First-principles data

Q: What does HSE06-D3(BJ)//r2SCAN+rVV10 give for the reaction O-AlMe(OiPr)* + H → O-Al(OiPr)* + CH4 (ligand's removal by a hydrogen atom; following O-H* + AlMe2(OiPr) → O-AlMe(OiPr)* + CH4; the grafted Al is bonded to one O and one OH of the surface) on hydroxylated α-cristobalite SiO2(101) with 4.9 single silanols per nm² (1.63 nm² supercell) (remark: not checked against measurements)?
A: The activation barrier from the adsorbed state is 0.81 eV, the apparent activation energy (TS relative to the separated reactants) is 0.84 eV, the reverse reaction barrier relative to the adsorbed product state is 1.88 eV and the effective energy barrier including the desorption step (largest climb from any state to any later state) is 0.84 eV.

Task: estimate the HSE06-D3(BJ)//r2SCAN+rVV10 result for the etch step (*Si)(*SiH)2Si(OH) + H2O(g) + H2O(g) → (*Si)(*SiH)Si(OH)2 + *SiH2 + H2O(g) (H2O breaking the Si-Si chain bond, with a second H2O as the proton's relay) on hydrogen-terminated silicon (110) with one Si-H bond per top-layer atom (cell area 1.25 nm²) (remark: r2SCAN+rVV10 missed its lab check on barriers; a lower path may exist).
Answer: energy barrier from the adsorbed reactants to the transition state 2.47 eV, E(TS) − E(separated reactants) 1.67 eV and activation energy of the reverse reaction starting from the adsorbed products 1.64 eV